Computed values

the gas-phase dissociation RhBr(CO)2 → Rh(CO)2 + Br
functional: B2GP-PLYP-D3(BJ)//ωB97X-D3(BJ)
remark: not checked against measurements
bond dissociation energy at 0 K: 3.18 eV

bond scission in a free AlCl(OH)2 molecule to form AlCl(OH) and OH
functional: B2GP-PLYP-D3(BJ)//ωB97X-D3(BJ)
remark: not checked against measurements
bond dissociation energy at 0 K: 5.44 eV

the gas-phase dissociation Ru(acac)(CO) → Ru(CO) + acac, acac: acetylacetonato
functional: ωB97M-V//ωB97X-D3(BJ)
remark: not checked against measurements
bond dissociation energy at 0 K: 3.81 eV

the gas-phase dissociation SnH3(SiMe3) → SnH2(SiMe3) + H
functional: PBE0-D3(BJ)//ωB97X-D3(BJ)
remark: not checked against measurements
bond dissociation energy at 0 K: 3.00 eV